According to r²SCAN ΔSCF on r²SCAN+rVV10 geometries, a surface Al atom (bonded to 6 Ru and 3 Al, and to 2 C and Co of the adsorbate; 0.2 Å below the adsorbate-free surface's top heavy atom) beside intact adsorbed CoCp(CO)2 on bare RuAl(110) (coverage 1.00 per nm²) (remark: its lab check passed, but had no case like this; its calibration, in a metal, may not carry over) has an Al 2p3/2 core-electron binding energy (CEBE) from EF on a scale anchored to one measured line of 72.30 eV.

At the HSE06 ΔSCF on r²SCAN+rVV10 geometries level, a surface Al atom (bonded to F and 3 O; 1.6 Å below the adsorbate-free surface's top heavy atom) beside intact adsorbed AlMe3 on amorphous Al2O3 with 7.2 F per nm² (coverage 0.90 per nm²) (remark: its lab check passed, but had no case like this; one small patch, and a learned potential made the glass; the surface is metastable, as it has a lower form; partly dissociated, with a bond stretched by over 18%; its calibration, in a metal, may not carry over; at best metastable, as a reacted form is lower; a bond of the surface opens) shows an EB(Al 2p3/2) (adsorbate-free surface E_vac = 0, calibrated to one experimental line) of 81.15 eV.

At the r²SCAN ΔSCF on r²SCAN+rVV10 geometries level, a surface Al atom (bonded to 6 Ni and 4 Al, and to O of the adsorbate; 0.1 Å above the adsorbate-free surface's top heavy atom; one of 2 alike) beside intact adsorbed W(CO)6 on bare, unpassivated (110) NiAl (surface coverage 1.08 nm⁻²) (remark: its lab check passed, but had no case like this; its calibration, in a metal, may not carry over; at best metastable, as a reacted form is lower) shows an Al 2p3/2 core-electron binding energy (CEBE) from EF on a scale anchored to one measured line of 73.00 eV.

According to HSE06 ΔSCF on r²SCAN+rVV10 geometries, an Al atom (bonded to 3 Cl, and to O of the surface) of intact adsorbed Al2Cl6 on α-cristobalite SiO2(101) surface with 4.9 single silanol groups per nm² (surface coverage 0.61 nm⁻²) (remark: its lab check passed, but had no case like this; partly dissociated, with a bond stretched by over 18%; its calibration, in a metal, may not carry over; at best metastable, as a reacted form is lower) has an EB(Al 2p3/2) (adsorbate-free surface E_vac = 0, calibrated to one experimental line) of 81.63 eV.

At the PBEsol ΔSCF on r²SCAN+rVV10 geometries level, a surface Al atom (bonded to 3 N, and to C of the adsorbate; 0.1 Å below the adsorbate-free surface's top heavy atom) beside intact adsorbed MgCp2 on bare, unpassivated (10-10) AlN (surface coverage 1.08 nm⁻²) (remark: its lab check passed, but had no case like this; partly dissociated, with a bond stretched by over 18%; its calibration, in a metal, may not carry over) shows an EB(Al 2p3/2) (adsorbate-free surface E_vac = 0, calibrated to one experimental line) of 78.26 eV.

According to HSE06 ΔSCF on r²SCAN+rVV10 geometries, an Al atom (in C4H10Al; bonded to 2 C, and to 2 O of the surface) of the adsorbed product of the step O-H* + AlEt3 → O-AlEt2* + C2H6 on a-HfO2 with OH coverage of 6.7 nm⁻² (surface coverage 0.84 nm⁻²) (remark: its lab check passed, but had no case like this; one small patch, and a learned potential made the glass; its calibration, in a metal, may not carry over; the product may have lower forms) has an EB(Al 2p3/2) (adsorbate-free surface E_vac = 0, calibrated to one experimental line) of 76.99 eV.

At the RPBE ΔSCF on r²SCAN+rVV10 geometries level, a surface Al atom (bonded to 6 Al, and to Cl of the adsorbate; 0.6 Å above the adsorbate-free surface's top heavy atom; one of 2 alike) beside the adsorbed product of the step MoCl4* → MoCl3* + Cl* (earlier: MoCl5 dissociates at its bond to Cl) on clean Al(111) (surface coverage 0.91 nm⁻²) (remark: its lab check passed, but had no case like this; the product may have lower forms) shows an Al 2p3/2 core-electron binding energy (CEBE) from EF on a scale anchored to one measured line of 72.94 eV and an Al 2p3/2 core-level shift with respect to the substrate line of 0.30 eV.